[r2SCAN ΔSCF on r2SCAN+rVV10 geometries] Ru(0001), with a full layer of H in fcc hollows, N atom (in C16H41HfN4, which has no bond to the surface; bonded to 2 C and Hf; one of 3 alike) of reacted Hf(NEt2)4 (turned into C16H41HfN4 (with H from the slab, with no bond to the surface)), coverage 0.63 per nm² (remark: not checked against measurements; other products may be lower; the hole is probably overscreened in this small cell): core-level N 1s binding-energy shift (relative to N bonded to 2 C and Hf in gaseous Hf(NEt2)4, after adding the adsorbate-free surface's work function) = 1.06 eV, final-state (screening) part of the N 1s shift (relative to N bonded to 2 C and Hf in gaseous Hf(NEt2)4, after adding the adsorbate-free surface's work function) = -1.18 eV
[HISS + transition-state theory with r2SCAN prefactors] H_i defect in amorphous In-Al-Zn oxide, cation ratio In:Al:Zn = 3:1:2, 154-atom sample no. 4 (remark: a learned potential made the glass; the activation energy is too high, to judge by measurements on In-Ga-Zn oxides): defect diffusivity at 100 °C in charge state +1, as log10(D in cm²/s) = -19.8, defect diffusivity at 200 °C in charge state +1, as log10(D in cm²/s) = -16.0, defect diffusivity at 300 °C in charge state +1, as log10(D in cm²/s) = -13.6, defect diffusivity at 400 °C in charge state +1, as log10(D in cm²/s) = -11.9
[DFT-LDA] PbTiO3 perovskite, (111) film at +2% biaxial strain, space group Cm, pseudocubic axes a ≤ b ≤ c, single domain at 0 K and fixed strain (remark: the same calculation in r2SCAN+rVV10 missed its lab check; the cell is polar, so this may be a frozen ferroelectric's response): minimum principal static relative permittivity = 31.8, intermediate principal static dielectric constant = 191, static dielectric constant κ along the highest-permittivity principal axis = 405
[r2SCAN meta-GGA] Al2MgO4 spinel, Si on the Al site (SiAl): unpaired electron count at charge +1 = 0.0, unpaired electron count at charge 0 = 1
[PBEsol ΔSCF on r2SCAN+rVV10 geometries] amorphous SiO2 with 4.1 Si-CH3 per nm², Cl atom (bonded to Ta; Cl-Ta 2.25 Å) of intact adsorbed TaCl5, coverage 0.69 per nm² (remark: not checked against measurements; one small patch, and a learned potential made the glass): Cl 2p3/2 core-level shift vs. the mean of the 5 Cl atoms bonded to Ta in gas-phase TaCl5 = -1.14 eV
[harmonic transition-state theory on RPBE//rev-vdW-DF2] reaction Co(tmeda)Cl2* → Co(tmeda)Cl* + Cl* on Co/Si-terminated CoSi(100) precovered with 10.2 H per nm², 1.56 nm² cell, tmeda: tetramethylethylenediamine (remark: may be too fast, as any rise to the separated fragments isn't counted; the reactant is unbound in this method, so this means little): log₁₀ of the forward rate constant k_f (s⁻¹) at 200 °C = 13.0, log₁₀ of the forward rate constant k_f (s⁻¹) at 300 °C = 13.1, log₁₀ of the forward rate constant k_f (s⁻¹) at 400 °C = 13.1
[r2SCAN on r2SCAN+rVV10 geometries] fluorinated monoclinic HfO2(-111), with 18.3 F per nm², Zn atom (bonded to 2 C) of intact adsorbed ZnEt2, coverage 0.76 per nm² (remark: the surface is metastable, as it has a lower form; a bond of the surface opens): initial-state Bader charge of Zn (no core hole) = 0.80 e, final-state Bader charge of Zn, including the core-hole charge = 1.35 e, extra electrons in the adsorbate's Bader volumes with the core hole relative to the ground state (overestimate of charge transfer) = 0.10
[HSE06 on r2SCAN geometries] amorphous In-Ga-Zn-O (In:Ga:Zn = 2:1:1), In atom (with a share of the trapped electrons; neighbours O at 2.14, 2.17, 2.21 and 2.39 Å; H at 2.30 Å; nearest metal Zn at 2.88 Å; 1.89 Å from the defect) at an O vacancy with one H 2.6 Å away (charge -1; as H on metal; the missing O was bonded to 2 In and 2 Zn; the metals nearest to the vacant site are Zn at 1.6 Å, In at 1.9 Å, In at 2.1 Å, Zn at 2.5 Å and Zn at 3.5 Å) (remark: such values missed their lab check, which had only other elements; a learned potential made the glass; metals trap two of the electrons, and in HSE06 such forms are almost never as stable as charge +1): ¹¹⁵In quadrupole coupling C_Q (eQV_zz/h) = 248 MHz, asymmetry parameter of the nuclear quadrupole interaction = 0.48